Computed values

the gas-phase silylation Al(CH3CH(CH3)O)(CH3)2 + Si2H6 → Al(CH3CH(CH3)O)(SiH3)(CH3) + SiH3CH3
functional: CCSD(T)//ωB97X-D3(BJ)
remark: not checked against measurements
reaction enthalpy ΔHr (298 K): 1.7 kJ/mol

gas-phase reaction Co(Me-amd)3 + H2O → Co(OH)(Me-amd)2 + HMe-amd, Me-amd: N,N'-dimethylacetamidinato
functional: ωB97M-V//PBE0-D3(BJ)
remark: not checked against measurements
ΔrH(298 K): 76.8 kJ/mol
reaction free energy at 298 K and 1 bar: 60 kJ/mol
reaction free energy at 500 K and 1 bar: 46 kJ/mol
reaction free energy at 700 K and 1 bar: 31 kJ/mol

AlF₃ + CH₃CH(CH₃)OH → Al(CH₃CH(CH₃)O)F₂ + HF (protonolysis, gas phase)
functional: ωB97M-V//ωB97X-D3(BJ)
reaction enthalpy ΔHr (298 K): 37.3 kJ/mol
Gibbs free energy change for the reaction at 100 °C and 1 bar: 45.8 kJ/mol
Gibbs free energy change for the reaction at 200 °C and 1 bar: 48.9 kJ/mol
Gibbs free energy change for the reaction at 300 °C and 1 bar: 52.0 kJ/mol
Gibbs free energy change for the reaction at 400 °C and 1 bar: 55.2 kJ/mol

gas-phase reaction Sn(nPr)Cl3 → SnHCl3 + propene
functional: r²SCAN-D4//PBE0-D3(BJ)
remark: not checked against measurements
ΔrH(298 K): 128.1 kJ/mol

gas-phase oxidative addition Ru(Me-amd)2(CO) + H2O → RuH(Me-amd)2(OH)(CO), Me-amd: N,N'-dimethylacetamidinate
functional: ωB97M-V//ωB97X-D3(BJ)
remark: this method missed its lab check on transition metals' reaction enthalpies
reaction enthalpy ΔHr (298 K): 37.3 kJ/mol
Gibbs free energy change for the reaction at 100 °C and 1 bar: 102.3 kJ/mol
Gibbs free energy change for the reaction at 200 °C and 1 bar: 118.4 kJ/mol
Gibbs free energy change for the reaction at 300 °C and 1 bar: 134.1 kJ/mol
Gibbs free energy change for the reaction at 400 °C and 1 bar: 149.3 kJ/mol

gas-phase reaction SiHMe3 + H2O → SiMe3(OH) + H2
functional: CCSD(T)//PBE0-D3(BJ)
ΔrH(298 K): -91.7 kJ/mol

gas-phase reaction MoCl5 + B(OH)(OSiH3)2 → Mo(OB(OSiH3)2)Cl4 + HCl, second reactant: a molecular model of boron's hydroxyl; surface modeled: silica
functional: PW6B95-D3(BJ)//ωB97X-D3(BJ)
remark: not checked against measurements
reaction enthalpy ΔHr (298 K): -13.2 kJ/mol

gas-phase reaction LaBr3 + H2O → LaBr2(OH) + HBr
functional: ωB97M(2)//PBE0-D3(BJ)
remark: not checked against measurements
ΔrH(298 K): 44.1 kJ/mol

the gas-phase reaction SeH(NEtMe) → SeH(NHMe) + C2H4
functional: CCSD(T)//PBE0-D3(BJ)
remark: not checked against measurements
ΔrH(298 K): 84.7 kJ/mol

gas-phase reaction SnCl3(OMe) → SnHCl3 + HCHO
functional: r²SCAN-D4//PBE0-D3(BJ)
remark: not checked against measurements
ΔrH(298 K): 112.4 kJ/mol

homogeneous gas-phase protolytic reaction between GeCl₄ and HI producing GeCl₃I and HCl
functional: ωB97M-V//ωB97X-D3(BJ)
reaction enthalpy ΔHr (298 K): -6.3 kJ/mol
Gibbs free energy change for the reaction at 100 °C and 1 bar: -10.0 kJ/mol
Gibbs free energy change for the reaction at 200 °C and 1 bar: -10.7 kJ/mol
Gibbs free energy change for the reaction at 300 °C and 1 bar: -11.4 kJ/mol
Gibbs free energy change for the reaction at 400 °C and 1 bar: -12.1 kJ/mol

the gas-phase reaction Al(N(CH3)2)2I → Al(N(CH3)2)I + N(CH3)2
functional: PBE0-D3(BJ)
remark: not checked against measurements
heat of reaction, ΔH, at 298 K: 350.5 kJ/mol
ΔrS at 298 K, 1 bar: 194 J/(mol K)

gas-phase reaction Si(OtBu)4 + HF → SiF(OtBu)3 + tBuOH
functional: ωB97M(2)//PBE0-D3(BJ)
remark: not checked against measurements
ΔrH(298 K): -32.3 kJ/mol

gas-phase reaction Sc(Me-amd)3 → Sc(Me-amd)2 + Me-amd, Me-amd: N,N'-dimethylacetamidinate
functional: RPBE//PBE0-D3(BJ)
remark: not checked against measurements
heat of reaction, ΔH, at 298 K: 372.0 kJ/mol

gas-phase reaction Cu(thd)2 + H2O → Cu(OH)(thd) + Hthd, thd: 2,2,6,6-tetramethyl-3,5-heptanedionato
functional: r²SCAN-D4//PBE0-D3(BJ)
remark: not checked against measurements
ΔrH(298 K): 102.8 kJ/mol

gas-phase reaction SbH2(NEt2) → SbH2(NHEt) + C2H4
functional: ωB97M-V//PBE0-D3(BJ)
remark: not checked against measurements
ΔrH(298 K): 71.3 kJ/mol
reaction free energy at 298 K and 1 bar: 22 kJ/mol
reaction free energy at 500 K and 1 bar: -12 kJ/mol
reaction free energy at 700 K and 1 bar: -46 kJ/mol

gas-phase reaction CH3C(CH2)NCH2 → CH3CCH + CH2NH
functional: CCSD(T)//PBE0-D3(BJ)
remark: not checked against measurements
heat of reaction, ΔH, at 298 K: 139.6 kJ/mol

the gas-phase reaction SiCl3(CH2CH2CH3) + Si(O)(OSiH3)3 → SiCl3(CHCH2CH3) + Si(OH)(OSiH3)3, second reactant: a molecular model of a non-bridging oxygen, which is an Si-O radical; surface modeled: silica
functional: ωB97M-V//ωB97X-D3(BJ)
remark: not checked against measurements
reaction enthalpy ΔHr (298 K): -97.6 kJ/mol
Gibbs free energy change for the reaction at 100 °C and 1 bar: -101.3 kJ/mol
Gibbs free energy change for the reaction at 200 °C and 1 bar: -102.8 kJ/mol
Gibbs free energy change for the reaction at 300 °C and 1 bar: -104.5 kJ/mol
Gibbs free energy change for the reaction at 400 °C and 1 bar: -106.3 kJ/mol

the gas-phase reaction Ti(CH3)Cl3 → TiCl3 + CH3
functional: RPBE//PBE0-D3(BJ)
heat of reaction, ΔH, at 298 K: 215.5 kJ/mol

the gas-phase reaction WOBr4 → WBr4 + O
functional: ωB97M(2)//PBE0-D3(BJ)
remark: not checked against measurements
heat of reaction, ΔH, at 298 K: 588.9 kJ/mol

gas-phase reaction SiH3CH2CHCH2 → CH2CCH2 + SiH4
functional: CCSD(T)//PBE0-D3(BJ)
remark: not checked against measurements
heat of reaction, ΔH, at 298 K: 155.5 kJ/mol

gas-phase reaction Si(OiPr)4 → Si(OH)(OiPr)3 + propene
functional: PBE0-D3(BJ)
remark: not checked against measurements
ΔrH(298 K): 73.0 kJ/mol
molar reaction entropy Δ_rS_m at 298 K and 1 bar: 200 J/(mol K)

the gas-phase oxidative addition CuCl + CH3CH2I → Cu(C2H5)ClI
functional: PBE0-D3(BJ)//ωB97X-D3(BJ)
remark: the same calculation in ωB97M-V missed its lab check on transition metals' reaction enthalpies; a species has a lower, rearranged form; a species is a high-lying triplet, not what would really form
reaction enthalpy ΔHr (298 K): 32.9 kJ/mol

gas-phase reaction MoO2Br2 + Si(OH)(CH3)(OSiH3)2 → MoO(OSi(CH3)(OSiH3)2)(OH)Br2, second reactant: a molecular model of a silanol beside a methyl; surface modeled: a low-k organosilicate
functional: PW6B95-D3(BJ)//ωB97X-D3(BJ)
remark: not checked against measurements; the new group bends back onto the metal, which a surface may not allow
reaction enthalpy ΔHr (298 K): -37.8 kJ/mol

bimolecular gas-phase insertion step SiCl₂ + TiI₄ → Ti(SiCl₂I)I₃
functional: PBE0-D3(BJ)//ωB97X-D3(BJ)
remark: the same calculation in ωB97M-V missed its lab check on transition metals' reaction enthalpies; a species has a lower, rearranged form
reaction enthalpy ΔHr (298 K): -89.7 kJ/mol

gas-phase reaction AlH2Cp → AlHCp + H
functional: r²SCAN-D4//PBE0-D3(BJ)
remark: not checked against measurements
heat of reaction, ΔH, at 298 K: 315.3 kJ/mol

the gas-phase protolysis SiH(CH3)3 + CH3OH → SiH(CH3)2(OCH3) + CH4
functional: r²SCAN-D4//ωB97X-D3(BJ)
reaction enthalpy ΔHr (298 K): -108.4 kJ/mol

gas-phase reaction in which HI adds oxidatively to the acetylacetonato complex Rh(acac)(CO) to produce RhH(acac)I(CO), acac: acetylacetonate
functional: r²SCAN-D4//ωB97X-D3(BJ)
remark: the same calculation in ωB97M-V missed its lab check on transition metals' reaction enthalpies
reaction enthalpy ΔHr (298 K): -181.8 kJ/mol

gas-phase reaction SeH(OEt) → Se + EtOH
functional: ωB97M-V//PBE0-D3(BJ)
remark: not checked against measurements
ΔrH(298 K): 90.3 kJ/mol
reaction free energy at 298 K and 1 bar: 55 kJ/mol
reaction free energy at 500 K and 1 bar: 31 kJ/mol
reaction free energy at 700 K and 1 bar: 7 kJ/mol

gas-phase reaction SiH3CH3 → CH4 + SiH2
functional: optB88-vdW//PBE0-D3(BJ)
remark: not checked against measurements
heat of reaction, ΔH, at 298 K: 216.4 kJ/mol

gas-phase reaction HCN → CN + H
functional: ωB97M(2)//PBE0-D3(BJ)
heat of reaction, ΔH, at 298 K: 538.5 kJ/mol

homogeneous gas-phase protolytic reaction between WCl₅ and N₂H₄ producing W(NH₂NH)Cl₄ and HCl
functional: PW6B95-D3(BJ)//ωB97X-D3(BJ)
remark: the same calculation in ωB97M-V missed its lab check on transition metals' reaction enthalpies; strong spin-orbit coupling is left out
reaction enthalpy ΔHr (298 K): -46.9 kJ/mol